Calculated properties

| Compound | Space group | System | Theory | Remark | Result |
|---|---|---|---|---|---|
| CuNa2RbO2 | I4/mmm, tetragonal | - | GAM | doubtful: it relaxed to a cell whose proportions differ from the given one's by over 8% | effective mass of electrons 0.58 m0 |
| MoW2 | P4/mmm, tetragonal | - | optB88-vdW | - | V/N 15.9 Å^3/atom |
| AgRh2Ru3 | P3m1, trigonal | - | PBEsol | - | (ρλ)_ab 4.321 10⁻¹⁶ Ω m²; ρ0λ along c 12.20 10⁻¹⁶ Ω m²; Poisson's ratio from the Hill-averaged bulk and shear moduli 0.284; longitudinal sound velocity vl (polycrystalline) 6.030 km s⁻¹; aggregate shear-wave velocity VS 3.313 km s⁻¹; Debye temperature derived from elastic moduli 457.3 K |
| ZrInAl2 | I-4m2 | - | MS1 | - | heat of formation -0.42 eV atom⁻¹ |
| CuAuK2S2 | C2/m, monoclinic | - | r²SCAN | - | unit cell dimension a 14.31 Å; unit-cell edge length b 4.697 Å; lattice constant c 5.163 Å; calculated density 3.855 g cm⁻³; mean NN distance 2.521 Å; angle β between the conventional lattice vectors a and c 91.13 deg |
| Al7InN5As2P | Pm, monoclinic | - | HSE06 | - | effective mass of electrons 0.27 m0 |
| SrMg3S4 | Cmmm | - | BEEF-vdW | - | effective mass of electrons 0.35 m0 |
| GaPd2Zr | Fm-3m, cubic | - | LDA+SOC | - | calculated bandgap energy 0.00 eV |
| HfAuAgZn | F-43m | - | HSE06 | - | calculated bandgap energy 0.00 eV |
| WMoRh2 | P4/mmm | - | PET-OMAD-S (machine-learned potential) | - | heat of formation -0.17 eV atom⁻¹ |
| Ca4Bi2O | I4/mmm | +6.75% shear strain between [001] and [110] | PBEsol | - | lowest zone-center optical phonon frequency (negative if imaginary) 59.26 1/cm |
| PbSnCa4Te6 | C2/m, monoclinic | - | optPBE-vdW | - | heat of formation -1.27 eV atom⁻¹ |
| Ni4ZrMg | F-43m, cubic | - | HSE06 | - | heat of formation -0.33 eV atom⁻¹ |
| wolframite-type InVO4 | P2/c | +3% biaxial strain in the (001) plane | HSE06 | - | calculated bandgap energy 3.02 eV |
| zinc blende MgTe | - | -3% biaxial strain in the (111) plane, other dimensions held | WC | - | strain-induced change in total energy 16.64 meV atom⁻¹; mean in-plane stress (negative in compression) -2.803 GPa |
| TiHf2S4Se2 | P3m1, trigonal | - | r2SCAN+D3(BJ) | without LO-TO splitting | highest-frequency Γ mode without LO–TO splitting 339 1/cm |